Computed values

r²SCAN+rVV10 run on cubic Mg2GeO4 (Fd-3m), Ag substitutional on Mg, 1 in every 16 substituted finished: substitutional energy = 7.21 eV